Relaxed structures from a DFT study of AsH3 adsorbed on bare Al(111)

They can include metastable forms and reference structures, such as a clean host or a free molecule. Learned potentials proposed many of the starting structures, and made any amorphous part.

A slab (Al64AsH3), relaxed in r2SCAN+rVV10 with the first 32 atoms held:
68
Lattice="11.281 0 0 -5.6405 9.7697 0 0 0 24" pbc="T T F"
Al 0 1.628 5
Al 2.82 1.628 5
Al 5.641 1.628 5
Al 8.461 1.628 5
Al -1.41 4.071 5
Al 1.41 4.071 5
Al 4.23 4.071 5
Al 7.051 4.071 5
Al -2.82 6.513 5
Al 0 6.513 5
Al 2.82 6.513 5
Al 5.641 6.513 5
Al -4.23 8.956 5
Al -1.41 8.956 5
Al 1.41 8.956 5
Al 4.23 8.956 5
Al 1.41 0.814 7.303
Al 4.23 0.814 7.303
Al 7.051 0.814 7.303
Al 9.871 0.814 7.303
Al 0 3.257 7.303
Al 2.82 3.257 7.303
Al 5.641 3.257 7.303
Al 8.461 3.257 7.303
Al -1.41 5.699 7.303
Al 1.41 5.699 7.303
Al 4.23 5.699 7.303
Al 7.051 5.699 7.303
Al -2.82 8.141 7.303
Al 0 8.141 7.303
Al 2.82 8.141 7.303
Al 5.641 8.141 7.303
Al 2.814 0.004 9.615
Al 8.452 0.008 9.626
Al 11.266 0.013 9.623
Al 1.392 2.45 9.623
Al 7.046 2.446 9.616
Al 9.864 2.447 9.632
Al 4.211 2.455 9.616
Al -0.011 4.889 9.626
Al 2.805 4.894 9.623
Al 5.624 4.895 9.616
Al 8.456 4.887 9.616
Al -1.415 7.344 9.611
Al 1.404 7.331 9.628
Al 4.215 7.337 9.623
Al 7.03 7.338 9.616
Al -0.017 9.766 9.611
Al 2.799 1.647 11.934
Al 5.624 1.646 11.911
Al 7.035 4.08 11.928
Al -2.843 6.519 11.912
Al -0.007 6.517 11.943
Al -4.256 8.966 11.934
Al 1.403 8.961 11.944
Al -0.019 1.64 11.967
Al 8.448 1.636 11.96
Al -1.423 4.078 11.96
Al 1.394 4.081 11.958
Al 4.211 4.084 11.951
Al 2.808 6.521 11.959
Al 5.619 6.524 11.951
Al -1.426 8.965 12.023
Al 4.214 8.965 11.958
As -1.412 8.958 14.763
H -1.385 7.657 15.533
H -0.287 9.62 15.525
H -2.537 9.59 15.551

A slab (Al64AsH3), relaxed in r2SCAN+rVV10 with the first 32 atoms held:
68
Lattice="11.281 0 0 -5.6405 9.7697 0 0 0 24" pbc="T T F"
Al 0 1.628 5
Al 2.82 1.628 5
Al 5.641 1.628 5
Al 8.461 1.628 5
Al -1.41 4.071 5
Al 1.41 4.071 5
Al 4.23 4.071 5
Al 7.051 4.071 5
Al -2.82 6.513 5
Al 0 6.513 5
Al 2.82 6.513 5
Al 5.641 6.513 5
Al -4.23 8.956 5
Al -1.41 8.956 5
Al 1.41 8.956 5
Al 4.23 8.956 5
Al 1.41 0.814 7.303
Al 4.23 0.814 7.303
Al 7.051 0.814 7.303
Al 9.871 0.814 7.303
Al 0 3.257 7.303
Al 2.82 3.257 7.303
Al 5.641 3.257 7.303
Al 8.461 3.257 7.303
Al -1.41 5.699 7.303
Al 1.41 5.699 7.303
Al 4.23 5.699 7.303
Al 7.051 5.699 7.303
Al -2.82 8.141 7.303
Al 0 8.141 7.303
Al 2.82 8.141 7.303
Al 5.641 8.141 7.303
Al 2.801 0.007 9.623
Al 5.62 0.012 9.616
Al 8.456 0.003 9.616
Al 11.273 0.004 9.632
Al 1.399 2.446 9.626
Al 9.866 2.444 9.616
Al 4.214 2.451 9.623
Al 7.034 2.452 9.616
Al -0.006 4.902 9.611
Al 2.813 4.889 9.628
Al 5.625 4.894 9.623
Al 8.44 4.896 9.616
Al -1.417 7.331 9.615
Al 1.393 7.323 9.611
Al 4.221 7.335 9.626
Al 7.035 7.34 9.624
Al 8.444 1.638 11.928
Al -1.434 4.076 11.912
Al 1.402 4.074 11.944
Al -2.847 6.523 11.934
Al 2.813 6.518 11.944
Al -1.432 8.973 11.934
Al 1.393 8.973 11.911
Al -0.014 1.635 11.96
Al 2.804 1.638 11.958
Al 5.62 1.641 11.951
Al 4.217 4.078 11.959
Al 7.029 4.081 11.951
Al -0.017 6.522 12.023
Al 5.623 6.522 11.958
Al -4.25 8.966 11.967
Al 4.217 8.963 11.96
As -0.003 6.515 14.764
H 0.011 5.213 15.531
H -1.127 7.154 15.548
H 1.123 7.167 15.533

A slab (Al64AsH3), relaxed in r2SCAN+rVV10 with the first 32 atoms held:
68
Lattice="11.281 0 0 -5.6405 9.7697 0 0 0 24" pbc="T T F"
Al 0 1.628 5
Al 2.82 1.628 5
Al 5.641 1.628 5
Al 8.461 1.628 5
Al -1.41 4.071 5
Al 1.41 4.071 5
Al 4.23 4.071 5
Al 7.051 4.071 5
Al -2.82 6.513 5
Al 0 6.513 5
Al 2.82 6.513 5
Al 5.641 6.513 5
Al -4.23 8.956 5
Al -1.41 8.956 5
Al 1.41 8.956 5
Al 4.23 8.956 5
Al 1.41 0.814 7.303
Al 4.23 0.814 7.303
Al 7.051 0.814 7.303
Al 9.871 0.814 7.303
Al 0 3.257 7.303
Al 2.82 3.257 7.303
Al 5.641 3.257 7.303
Al 8.461 3.257 7.303
Al -1.41 5.699 7.303
Al 1.41 5.699 7.303
Al 4.23 5.699 7.303
Al 7.051 5.699 7.303
Al -2.82 8.141 7.303
Al 0 8.141 7.303
Al 2.82 8.141 7.303
Al 5.641 8.141 7.303
Al 2.805 0.009 9.626
Al 5.627 0.01 9.62
Al 8.451 0.006 9.62
Al 11.269 0.007 9.628
Al 1.399 2.447 9.626
Al 7.036 2.45 9.62
Al 9.86 2.446 9.618
Al 4.217 2.451 9.626
Al -0.009 4.889 9.606
Al 2.811 4.891 9.626
Al 5.626 4.893 9.626
Al 8.444 4.891 9.612
Al -1.425 7.338 9.607
Al 1.402 7.335 9.614
Al 4.219 7.334 9.627
Al 7.034 7.337 9.625
Al 8.444 1.638 11.944
Al -1.427 4.079 11.925
Al -2.84 6.524 11.935
Al -0.016 6.522 11.916
Al -1.429 8.967 11.945
Al 1.393 8.965 11.942
Al -0.017 1.638 11.958
Al 2.803 1.639 11.961
Al 5.622 1.639 11.952
Al 1.394 4.08 11.95
Al 4.213 4.081 11.962
Al 7.032 4.082 11.951
Al 2.803 6.522 11.955
Al 5.623 6.523 11.961
Al -4.248 8.966 11.963
Al 4.213 8.965 11.958
H 0.298 6.531 14.883
H -0.943 4.761 15.107
H -1.853 6.734 15.111
As -0.74 6.049 15.888

A slab (Al64AsH3), relaxed in rev-vdW-DF2 with the first 32 atoms held:
68
Lattice="11.4311 0 0 -5.7155 9.8996 0 0 0 24.3192" pbc="T T F"
Al 0 1.65 5.066
Al 2.857 1.65 5.066
Al 5.716 1.65 5.066
Al 8.573 1.65 5.066
Al -1.429 4.125 5.066
Al 1.429 4.125 5.066
Al 4.286 4.125 5.066
Al 7.145 4.125 5.066
Al -2.857 6.6 5.066
Al 0 6.6 5.066
Al 2.857 6.6 5.066
Al 5.716 6.6 5.066
Al -4.286 9.075 5.066
Al -1.429 9.075 5.066
Al 1.429 9.075 5.066
Al 4.286 9.075 5.066
Al 1.429 0.825 7.4
Al 4.286 0.825 7.4
Al 7.145 0.825 7.4
Al 10.002 0.825 7.4
Al 0 3.3 7.4
Al 2.858 3.3 7.4
Al 5.716 3.3 7.4
Al 8.573 3.3 7.4
Al -1.429 5.775 7.4
Al 1.429 5.775 7.4
Al 4.286 5.775 7.4
Al 7.145 5.775 7.4
Al -2.857 8.249 7.4
Al 0 8.249 7.4
Al 2.858 8.249 7.4
Al 5.716 8.249 7.4
Al 4.29 2.476 9.747
Al 7.163 2.466 9.75
Al 5.721 4.947 9.746
Al -4.285 7.421 9.747
Al -1.413 7.427 9.733
Al -2.845 9.892 9.735
Al 0.006 9.884 9.732
Al 0.006 0 9.755
Al -1.415 2.467 9.764
Al 1.432 2.469 9.755
Al -2.841 4.938 9.75
Al 0.011 4.94 9.759
Al 2.864 4.945 9.753
Al 1.447 7.414 9.761
Al 4.294 7.421 9.753
Al 2.872 9.895 9.759
Al 0.021 1.637 12.141
Al 2.877 1.642 12.101
Al 5.737 1.644 12.084
Al 8.599 1.635 12.136
Al -1.403 4.11 12.137
Al 1.454 4.111 12.13
Al 4.307 4.114 12.12
Al 7.167 4.112 12.108
Al -2.842 6.584 12.085
Al 0.031 6.582 12.118
Al 2.884 6.585 12.132
Al 5.734 6.587 12.12
Al -4.27 9.062 12.101
Al 1.46 9.056 12.118
Al 4.311 9.06 12.13
Al -1.404 9.06 12.159
As -1.377 9.045 14.991
H -1.376 7.739 15.787
H -2.503 9.698 15.797
H -0.243 9.692 15.788

A slab (Al64AsH3), relaxed in vdW-DF2 with the first 32 atoms held:
68
Lattice="11.5698 0 0 -5.7849 10.0198 0 0 0 24.6144" pbc="T T F"
Al 0 1.67 5.128
Al 2.892 1.67 5.128
Al 5.785 1.67 5.128
Al 8.678 1.67 5.128
Al -1.446 4.175 5.128
Al 1.446 4.175 5.128
Al 4.338 4.175 5.128
Al 7.231 4.175 5.128
Al -2.892 6.68 5.128
Al 0 6.68 5.128
Al 2.892 6.68 5.128
Al 5.785 6.68 5.128
Al -4.338 9.185 5.128
Al -1.446 9.185 5.128
Al 1.446 9.185 5.128
Al 4.338 9.185 5.128
Al 1.446 0.835 7.49
Al 4.338 0.835 7.49
Al 7.231 0.835 7.49
Al 10.124 0.835 7.49
Al 0 3.34 7.49
Al 2.892 3.34 7.49
Al 5.785 3.34 7.49
Al 8.678 3.34 7.49
Al -1.446 5.845 7.49
Al 1.446 5.845 7.49
Al 4.338 5.845 7.49
Al 7.231 5.845 7.49
Al -2.892 8.349 7.49
Al 0 8.349 7.49
Al 2.892 8.349 7.49
Al 5.785 8.349 7.49
Al -1.421 7.495 9.846
Al -2.877 10.011 9.85
Al 0.03 10.008 9.845
Al -1.421 2.49 9.881
Al 1.465 2.494 9.879
Al 4.359 2.499 9.867
Al 7.259 2.492 9.868
Al -2.867 4.992 9.869
Al 0.026 4.992 9.879
Al 2.916 4.997 9.878
Al 5.805 4.999 9.87
Al -4.323 7.501 9.867
Al 1.478 7.496 9.876
Al 4.361 7.501 9.878
Al -5.766 10.008 9.879
Al 2.921 10.006 9.878
Al -1.407 9.162 12.211
Al 0.04 1.647 12.304
Al 2.932 1.648 12.269
Al 5.823 1.649 12.255
Al 8.716 1.647 12.291
Al -1.407 4.153 12.292
Al 1.488 4.152 12.299
Al 4.378 4.153 12.285
Al 7.269 4.153 12.27
Al -2.855 6.657 12.255
Al 0.042 6.657 12.276
Al 2.934 6.656 12.301
Al 5.824 6.657 12.286
Al -4.3 9.161 12.27
Al 1.488 9.16 12.274
Al 4.379 9.16 12.299
As -1.368 9.139 15.996
H -1.408 7.851 16.837
H -0.228 9.729 16.846
H -2.445 9.812 16.866

A slab (Al64AsH3), relaxed in RPBE with the first 32 atoms held:
68
Lattice="11.4942 0 0 -5.7471 9.9543 0 0 0 24.4536" pbc="T T F"
Al 0 1.659 5.095
Al 2.873 1.659 5.095
Al 5.748 1.659 5.095
Al 8.621 1.659 5.095
Al -1.437 4.148 5.095
Al 1.437 4.148 5.095
Al 4.31 4.148 5.095
Al 7.184 4.148 5.095
Al -2.873 6.636 5.095
Al 0 6.636 5.095
Al 2.873 6.636 5.095
Al 5.748 6.636 5.095
Al -4.31 9.125 5.095
Al -1.437 9.125 5.095
Al 1.437 9.125 5.095
Al 4.31 9.125 5.095
Al 1.437 0.829 7.441
Al 4.31 0.829 7.441
Al 7.184 0.829 7.441
Al 10.058 0.829 7.441
Al 0 3.319 7.441
Al 2.873 3.319 7.441
Al 5.748 3.319 7.441
Al 8.621 3.319 7.441
Al -1.437 5.807 7.441
Al 1.437 5.807 7.441
Al 4.31 5.807 7.441
Al 7.184 5.807 7.441
Al -2.873 8.295 7.441
Al 0 8.295 7.441
Al 2.873 8.295 7.441
Al 5.748 8.295 7.441
Al -1.432 2.486 9.797
Al 1.441 2.487 9.797
Al 4.315 2.487 9.795
Al 7.189 2.486 9.796
Al -2.869 4.974 9.796
Al 0.005 4.974 9.797
Al 2.878 4.975 9.797
Al 5.752 4.975 9.796
Al -4.306 7.463 9.796
Al -1.432 7.462 9.795
Al 1.442 7.463 9.797
Al 4.315 7.463 9.797
Al -5.743 9.951 9.797
Al -2.869 9.952 9.794
Al 0.006 9.952 9.794
Al 2.879 9.951 9.797
Al 0.012 1.653 12.167
Al 2.885 1.653 12.165
Al 5.759 1.653 12.164
Al 8.633 1.653 12.167
Al -1.425 4.141 12.168
Al 1.449 4.141 12.168
Al 4.322 4.141 12.167
Al 7.196 4.141 12.166
Al -2.861 6.63 12.165
Al 0.012 6.63 12.167
Al 2.885 6.63 12.168
Al 5.759 6.63 12.167
Al -4.299 9.118 12.165
Al -1.425 9.119 12.161
Al 1.449 9.118 12.165
Al 4.322 9.118 12.168
As -1.514 9.242 17.41
H -1.52 7.939 18.224
H -0.364 9.807 18.258
H -2.557 9.871 18.346
